{"compound": "amorphous 28.1Ga₂O₃–56.1ZnO–15.8In₂O₃ (mol%)", "method": "r2SCAN+rVV10", "remark": "a learned potential made the glass", "average Born effective charge of Ga [e]": 2.87, "average Born effective charge of In [e]": 3.19, "average Born effective charge of O [e]": -2.03, "average Born effective charge of Zn [e]": 2.11}
{"compound": "amorphous 94.7SiO₂–5.3B₂O₃ (mol%)", "method": "r2SCAN+rVV10", "remark": "a learned potential made the glass", "average Born effective charge of B [e]": 2.17, "average Born effective charge of O [e]": -1.57, "average Born effective charge of Si [e]": 3.17}
{"compound": "amorphous As₂₅Sn₇Se₆₈", "method": "r2SCAN+rVV10", "remark": "a learned potential made the glass", "average Born effective charge of As [e]": 1.72, "average Born effective charge of Se [e]": -0.94, "average Born effective charge of Sn [e]": 3.03}
{"compound": "amorphous Ge48Te37S15", "method": "r2SCAN+rVV10", "remark": "a learned potential made the glass", "average Born effective charge of Ge [e]": 2.31, "average Born effective charge of S [e]": -2.51, "average Born effective charge of Te [e]": -1.98}
{"compound": "amorphous Ge₂₃Te₄₀Se₃₇", "method": "r2SCAN+rVV10", "remark": "a learned potential made the glass", "average Born effective charge of Ge [e]": 2.38, "average Born effective charge of Se [e]": -1.42, "average Born effective charge of Te [e]": -0.05}
{"compound": "amorphous 46Ga₂O₃–54ZnO (mol%)", "method": "r2SCAN+rVV10", "remark": "a learned potential made the glass", "average Born effective charge of Ga [e]": 2.87, "average Born effective charge of O [e]": -1.97, "average Born effective charge of Zn [e]": 2.10}
{"compound": "amorphous Sb34P14Te52", "method": "r2SCAN+rVV10", "remark": "a learned potential made the glass", "average Born effective charge of P [e]": -0.44, "average Born effective charge of Sb [e]": 3.30, "average Born effective charge of Te [e]": -2.05}
{"compound": "amorphous Te₃₃.₃₃O₆₆.₆₇", "method": "r2SCAN+rVV10", "remark": "a learned potential made the glass", "average Born effective charge of O [e]": -2.26, "average Born effective charge of Te [e]": 4.52}
{"compound": "amorphous 66.7La₂O₃–21.7ZrO₂–11.7HfO₂ (mol%)", "method": "r2SCAN+rVV10", "remark": "a learned potential made the glass", "average Born effective charge of Hf [e]": 4.79, "average Born effective charge of La [e]": 4.11, "average Born effective charge of O [e]": -2.67, "average Born effective charge of Zr [e]": 4.94}
{"compound": "amorphous Zn69In24W7 oxide", "method": "r2SCAN+rVV10", "remark": "a learned potential made the glass", "average Born effective charge of In [e]": 3.21, "average Born effective charge of O [e]": -2.11, "average Born effective charge of W [e]": 5.71, "average Born effective charge of Zn [e]": 2.14}
{"compound": "amorphous 37Ta₂O₅–49.3TiO₂–13.7SiO₂ (mol%)", "method": "r2SCAN+rVV10", "remark": "a learned potential made the glass", "average Born effective charge of O [e]": -2.49, "average Born effective charge of Si [e]": 4.11, "average Born effective charge of Ta [e]": 6.34, "average Born effective charge of Ti [e]": 5.04}
{"compound": "amorphous As₃₆Ga₂₈S₃₆", "method": "r2SCAN+rVV10", "remark": "a learned potential made the glass", "average Born effective charge of As [e]": -0.01, "average Born effective charge of Ga [e]": 2.71, "average Born effective charge of S [e]": -2.09}
{"compound": "amorphous Ge68Ti32 oxide", "method": "r2SCAN+rVV10", "remark": "a learned potential made the glass", "average Born effective charge of Ge [e]": 3.59, "average Born effective charge of O [e]": -1.91, "average Born effective charge of Ti [e]": 4.41}
{"compound": "amorphous Hf₀.₆₈Al₀.₁₇Si₀.₁₅O₀.₇₆₆N₀.₇₆₆", "method": "r2SCAN+rVV10", "remark": "a learned potential made the glass", "average Born effective charge of Al [e]": 2.87, "average Born effective charge of Hf [e]": 4.71, "average Born effective charge of N [e]": -3.01, "average Born effective charge of O [e]": -2.50, "average Born effective charge of Si [e]": 3.41}
{"compound": "amorphous As₄₆Si₂₁Se₃₃", "method": "r2SCAN+rVV10", "remark": "a learned potential made the glass", "average Born effective charge of As [e]": 0.06, "average Born effective charge of Se [e]": -1.38, "average Born effective charge of Si [e]": 2.02}
{"compound": "amorphous Ge32As29Se39", "method": "r2SCAN+rVV10", "remark": "a learned potential made the glass", "average Born effective charge of As [e]": -0.01, "average Born effective charge of Ge [e]": 2.05, "average Born effective charge of Se [e]": -1.67}
{"compound": "amorphous 40.8HfO₂–19.7Al₂O₃–27.6SiO₂–11.8Y₂O₃ (mol%)", "method": "r2SCAN+rVV10", "remark": "a learned potential made the glass", "average Born effective charge of Al [e]": 2.86, "average Born effective charge of Hf [e]": 4.66, "average Born effective charge of O [e]": -2.08, "average Born effective charge of Si [e]": 3.33, "average Born effective charge of Y [e]": 3.75}
{"compound": "amorphous As₄₄Si₂₀Se₃₆", "method": "r2SCAN+rVV10", "remark": "a learned potential made the glass", "average Born effective charge of As [e]": 0.14, "average Born effective charge of Se [e]": -1.29, "average Born effective charge of Si [e]": 2.08}
{"compound": "amorphous 20Na₂O–80SiO₂ (mol%)", "method": "r2SCAN+rVV10", "remark": "a learned potential made the glass", "average Born effective charge of Na [e]": 1.06, "average Born effective charge of O [e]": -1.58, "average Born effective charge of Si [e]": 3.03}
{"compound": "amorphous 55SiO₂–25ZrO₂–20TiO₂ (mol%)", "method": "r2SCAN+rVV10", "remark": "a learned potential made the glass", "average Born effective charge of O [e]": -2.01, "average Born effective charge of Si [e]": 3.57, "average Born effective charge of Ti [e]": 4.34, "average Born effective charge of Zr [e]": 4.74}
{"compound": "amorphous As₄₃Ge₂₇Te₃₀", "method": "r2SCAN+rVV10", "remark": "a learned potential made the glass", "average Born effective charge of As [e]": -0.13, "average Born effective charge of Ge [e]": 1.70, "average Born effective charge of Te [e]": -1.33}
{"compound": "amorphous Al44B31Ca17Si8 oxide", "method": "r2SCAN+rVV10", "remark": "a learned potential made the glass", "average Born effective charge of Al [e]": 2.69, "average Born effective charge of B [e]": 2.12, "average Born effective charge of Ca [e]": 2.38, "average Born effective charge of O [e]": -1.71, "average Born effective charge of Si [e]": 3.04}
{"compound": "amorphous SiO₁.₆₀₇N₀.₂₆₂", "method": "r2SCAN+rVV10", "remark": "a learned potential made the glass; the cells have voids", "average Born effective charge of N [e]": -1.93, "average Born effective charge of O [e]": -1.66, "average Born effective charge of Si [e]": 3.18}
{"compound": "amorphous 71Ta₂O₅–17Al₂O₃–12Y₂O₃ (mol%)", "method": "r2SCAN+rVV10", "remark": "a learned potential made the glass", "average Born effective charge of Al [e]": 3.16, "average Born effective charge of O [e]": -2.34, "average Born effective charge of Ta [e]": 5.85, "average Born effective charge of Y [e]": 4.07}